Computed values

| compound | symmetry | theory | result | lab value |
|---|---|---|---|---|
| A15 trivanadium silicide | - | vdW-DF2 | local spin moment on V 0.00 μ_B | - |
| tetragonal pentavanadium trisilicide (V5Si3) | I4/mcm | revPBE | local spin moment on V 0.00 μ_B | - |
| layered LiVO2 | R-3m | PBE+D3 | local spin moment on V 1.15 μ_B | - |
| D022 VPt3 | - | DFT (PBE) | local spin moment on V 0.86 μ_B; local spin moment on Pt 0.05 μ_B | VPt3 (phase not stated): ordered moment = 1 μB (for V, 1.7 K, atomically ordered) |
| cubic AlV4S8 | F-43m | vdW-DF3-opt2 | local spin moment on V 0.17 μ_B | - |
| rock-salt vanadium monoxide | Fm-3m | HSE06 hybrid DFT | local spin moment on V 2.16 μ_B | - |
| monoclinic hexavanadium tridecaoxide (V6O13) | C2/m | revPBE+D3 | local spin moment on V 0.73 μ_B; local spin moment on O 0.12 μ_B | - |
| VAu2 | Cmcm | optB86b-vdW | local spin moment on V 1.86 μ_B | - |
| hexagonal VCo3 | P6_3/mmc | DFT-LDA | local spin moment on V 0.00 μ_B; local spin moment on Co 0.00 μ_B | - |
| orthorhombic vanadium(III) oxide chloride (VOCl) | Pmmn | rev-vdW-DF2 | local spin moment on V 1.45 μ_B | ordered moment = 1.48 μB (orthorhombic, for V, 4 K) |
| orthorhombic Pb2(VO)3(SeO3)5 | Pnma | r²SCAN+D4 | local spin moment on V 0.70 μ_B | - |
| lacunar spinel GaV4Se8 | F-43m | PBE0 | local spin moment on V 1.79 μ_B | - |